Simulation summary

| formula | system | theory | remark | result |
|---|---|---|---|---|
| amorphous SiO2 with 4.1 OH/nm² | reaction [C2H3O2]* + Hf(OtBu)4 → OtBu* + [C2H3O2]Hf(OtBu)3 (Hf(OtBu)4 = tetrakis(tert-butoxo)hafnium) at a full inhibitor layer of acetic acid (bound by AcOH + OH* → C2H3O2* + H2O; 3.4 per nm²), less one molecule per cell,, 1.45 nm² cell | r2SCAN+rVV10 | one patch of a glass that a learned potential made; the slab has a lower form | shorter reacting Hf–O bond distance at the saddle point 2.20 Å; longer active Hf-O distance in the transition state 2.47 Å; shorter reacting O–Si bond distance at the saddle point 1.71 Å; longer active O-Si distance in the transition state 2.66 Å |
| bare (0001) face of ruthenium | reaction [C5H9O2]* + Hf(NMe2)4 → NMe2* + [C5H9O2]Hf(NMe2)3* (Hf(NMe2)4 = tetrakis(dimethylamido)hafnium) at a full inhibitor layer of pivalic acid (bound by tBuCOOH → C5H9O2* + ½ H2; 3.8 per nm²), less one molecule per cell,, 1.57 nm² cell | r2SCAN+rVV10 | - | d(Hf–O) of the reacting pair at the TS 2.13 Å; d(Hf–N) of the reacting pair at the TS 2.42 Å; d(N–Ru) of the reacting pair at the TS 2.92 Å |
| bare (111) face of copper | reaction Hf(OtBu)4 → Hf(OtBu)3* + OtBu* (Hf(OtBu)4 = tetrakis(tert-butoxo)hafnium) at a full inhibitor layer of ethanol (bound by EtOH → C2H5O* + ½ H2; 4.7 per nm²), less one molecule per cell,, 1.48 nm² cell | r2SCAN+rVV10 | includes a rearrangement of the surface; the inhibitors move aside, over an unknown barrier | d(Hf–O) of the reacting pair at the TS 3.24 Å; d(O–Cu) of the reacting pair at the TS 1.93 Å |
| bare (110) face of tungsten | reaction [C2H5O]* + HfCp2Me2 → Me* + [C2H5O]Hf(C5H5)2Me (HfCp2Me2 = bis(cyclopentadienyl)dimethylhafnium) at a full inhibitor layer of ethanol (bound by EtOH → C2H5O* + ½ H2; 6.7 per nm²), 1.48 nm² cell | r2SCAN+rVV10 | an inhibitor lifts off the surface, over an unknown barrier; includes a rearrangement of the surface | d(Hf–O) of the reacting pair at the TS 2.07 Å; d(Hf–C) of the reacting pair at the TS 2.75 Å; d(C–W) of the reacting pair at the TS 3.07 Å |